With GGA-PBEsol, we obtain for PtGeS [P2₁3, no. 198] (temperature: 300) a lattice thermal conductivity along the most conductive direction at 300 K from the Boltzmann transport equation with PBEsol of 27.21 W m⁻¹ K⁻¹, a lattice thermal conductivity along the least conductive direction at 300 K (BTE, PBEsol) of 27.21 W m⁻¹ K⁻¹, a ratio of highest to lowest directional lattice thermal conductivity at 300 K from the Boltzmann transport equation with PBEsol of 1.00, a κl,avg (300 K, isotopically pure, BTE, PBEsol) of 28.22 W m⁻¹ K⁻¹, a PBEsol-BTE average phonon linewidth normalized by frequency at 300 K of 0.3 % and a Λ50 (PBEsol phonon BTE, 300 K) of 169.8 nm.